Crystal, Symmetry, System, Method, Remark, Result
free pair of neutral aluminum and palladium atoms, -, "pair energy minus the sum of the isolated-atom energies, lowest state found", scalar-relativistic CCSD(T), not checked against measurements, interatomic potential energy U(r) at r = 1.1 Å 59.35 eV; interatomic potential energy U(r) at r = 1.2 Å 35.93 eV; interatomic potential energy U(r) at r = 1.3 Å 21.41 eV; interatomic potential energy U(r) at r = 1.4 Å 12.30 eV; interatomic potential energy U(r) at r = 1.5 Å 6.515 eV; interatomic potential energy U(r) at r = 1.6 Å 2.808 eV
wurtzite BeO, P63mc, "interstitial P, in the growth that favours it most, with chemical potentials relative to the elements of 0 eV for P", r2SCAN with HSE06 band edges, a lower state may be missing; the guest may have taken a host atom's site; an unsure finite-size correction; not checked against measurements, formation energy in the +3 charge state with the Fermi level at the valence band maximum -0.47 eV; formation energy in the -3 charge state with the Fermi level at the valence band maximum 31.15 eV
gaseous c-C4H2F4⁺, -, "doublet, rearranged, cation of: 3,3,4,4-tetrafluorocyclobutene", ωB97X-D3(BJ), -, shortest C-C distance 1.324 Å; shortest C–H interatomic distance 1.086 Å; shortest C–F interatomic distance 1.283 Å
Al7GaN8, #8, "As dopant on a Ga site (As_Ga), ordered phase of the alloy", DD-RSH-CAM, -, charge-state transition level (2+/0) referenced to the VBM 3.90 eV; charge-state transition level (2+/0) under the CBM 2.09 eV; charge-state transition level (0/2−) referenced to the VBM 5.14 eV; charge-state transition level (0/2−) under the CBM 0.85 eV
gaseous Se(NMe2)(OH), -, name: (dimethylamido)(hydroxo)selenium, CCSD(T)//ωB97X-D3(BJ), not checked against measurements, vertical ionisation energy (VIE) 8.70 eV; adiabatic ionization energy (AIE) 7.84 eV; EA_adiab 0.22 eV; anion vertical detachment energy 1.73 eV
the aqueous cleavage of the Si-N bond of Si(CH2SiH3)(OH)2-NHSiH3 (a cluster model of SiCN) by HF with H3O⁺, -, "3 further explicit waters, etchant at 1 mol/L, its parts already together, associative path", PBE0-D3(BJ)/SMD//B3LYP-D4, this method missed its lab check; the change with temperature is unreliable; ωB97M-V's Si-N barriers are far below those from measured etch rates, base-10 logarithm of the per-bond Eyring rate in s⁻¹ at 80 °C and a pre-associated etchant concentration of 1 mol L⁻¹ 7.2
reaction CH3CN* + O* → CH2CN* + OH* on the Cu(111) surface, -, -, RPBE//rev-vdW-DF2, a lower minimum lies just before the saddle, transition-state energy relative to the separately adsorbed reactants 0.40 eV
bare Co(0001) surface, -, "surface Co atom (bonded to H and 9 Co; level with the adsorbate-free surface's top heavy atom; one of 4 alike) beside reacted SiH2Cl2 (split into Cl2Si (on Co) and 2 × H (on Co)), coverage = 1.19/nm2", PBEsol ΔSCF on r2SCAN+rVV10 geometries, "its lab check passed, but had no case like this; other products may be lower; about the mean of a spin-split line", Co 2p3/2 BE shift from the substrate signal -0.15 eV
Ge vacancy near the pseudomorphic Si0.5Ge0.5/Si(001) interface, -, "3.5 Å into the Si0.5Ge0.5 from interface 1, at a site bonded to 2 Ge + 2 Si, Fermi level at the VBM of Si0.5Ge0.5, against Ge", HISS, one site in one model; a nearby site is lower; a lower state of another sort isn't counted; not checked against measurements, "formation energy, charge state 0 3.92 eV"
amorphous In-Ga-Zn oxide (In:Ga:Zn = 4:1:1), -, "Ga atom (neighbours O at 1.85, 1.89, 1.90, 1.91 and 2.13 Å; nearest metal Ga at 2.88 Å), defect-free, quenched sample 4", LAK ΔSCF on r2SCAN geometries, not checked against measurements; a learned potential made the glass, "Ga 2p chemical shift in binding energy, referenced to the average of all Ga sites in the defect-free film -0.03 eV"
zinc-blende SiGe, -, "B–vacancy complex (B_Ge–V_Si), an ordered alloy, charge 0, spin 1/2, about Cs symmetry, nucleus: Ge with 3 Si at 2.41 to 2.48 Å, 3.69 Å from the atom with the most spin, mean of 2 alike", HSE06, -, integrated spin magnetization in the atom's Voronoi volume 0.046 electrons; s-orbital spin population in the atom's PAW sphere 0.009 electrons; p-orbital spin population in the atom's PAW sphere 0.016 electrons; d-orbital spin population in the atom's PAW sphere 0.002 electrons
reaction TiCl4(AsH3)(g) + e⁻ → TiCl3(AsH3)⁺(g) + Cl(g) + 2e⁻, -, -, ωB97M-V//ωB97X-D3(BJ), not checked against measurements, reaction threshold energy from thermochemistry at 0 K 10.80 eV
amorphous In-Ga-Zn-O (In:Ga:Zn = 2:2:1), -, "O atom (bonded to 2 In and 1 Ga; 3.82 Å from the defect) at interstitial H (charge +1; as a hydroxyl; nearest metals Ga at 2.4 Å, In at 2.5 Å, Ga at 2.7 Å, Ga at 2.8 Å and In at 3.2 Å)", LAK on r2SCAN geometries, such values missed their lab check; a learned potential made the glass, ¹⁷O NMR quadrupolar coupling parameter C_Q 4.14 MHz
adsorbed CHC(C)OH on Rh(211), -, -, r2SCAN+rVV10//rev-vdW-DF2, the same calculation in rev-vdW-DF2 missed its lab check; the slab's lower magnetic state isn't used, "energy of formation from CH4(g), H2O(g) and H2(g) 2.96 eV"
CH3CH2CH2* → CH3CH2CH* + H* on Ni/Si-terminated NiSi(111), -, -, r2SCAN+rVV10//rev-vdW-DF2, not checked against measurements, reaction energy with each species adsorbed separately -0.01 eV
amorphous In-Ga-Zn-O (In:Ga:Zn = 2:1:1), -, "Zn atom (bonded to 4 O and 1 H; to 4 O without the defect; 1.95 Å from the defect) at interstitial H (charge -1; as H on metal; nearest metals In at 1.8 Å, Zn at 2.0 Å, In at 2.8 Å, In at 2.9 Å and Ga at 2.9 Å)", HSE06 on r2SCAN geometries, such values missed their lab check; a learned potential made the glass; usually not the lowest form at this charge, ⁶⁷Zn NMR quadrupolar coupling parameter C_Q -34.1 MHz